[DFT-PBEsol] Mg2ZrTiO6 (Fm-3m) (remark: doubtful): directionally averaged hole effective mass (harmonic mean) = 1.531 m_0